Simulation summary

[rev-vdW-DF2] adsorbed RuCl2(CO)3 on Ru(0001) with preadsorbed Zn at 15.7 atoms/nm², slab cell with a surface area of 1.02 nm² (remark: it may split as it lands): smallest bond length between Ru of the adsorbate and Zn of the surface = 2.76 angstrom, smallest bond length between Cl of the adsorbate and Zn of the surface = 2.39 angstrom, length of the longest Ru-C bond within the adsorbed species = 1.95 angstrom, length of the longest C-O bond within the adsorbed species = 1.16 angstrom, length of the Ru–Cl bond in the adsorbed state = 2.49 angstrom